Q: What does ωB97M-V/SMD//B3LYP-D4 give for the aqueous cleavage of the Si-Ge bond of Si(OH)2-Ge on an edge of a ten-atom cage cut from silicon and capped with H, as on a (100) face, with Si elsewhere (a cluster model of SiGe) by HF (3 further explicit waters, etchant at 1 mol/L, associative path) (remark: this method missed its lab check)?
A: The electronic energy of the post-reaction complex with respect to the separated reactants is -129.1 kJ/mol.

Q: What does ωB97M-V/SMD//B3LYP-D4 give for the Ga(OH)$_2$(H$_2$O)-OGa(OH)$_2$(H$_2$O) + 2 HF reaction (aqueous, Ga-O cleavage, Ga$_2$O$_3$ cluster model) (3 further explicit waters, etchant at 1 mol/L, its parts already together, a path on which the metal first binds the new group) (remark: this method missed its lab check; includes the metal's uptake of water; the metal may hold too few waters; forms with a further bridge, which can be much lower, were left out)?
A: The electronic energy of the post-reaction complex with respect to the separated reactants is -150.1 kJ/mol.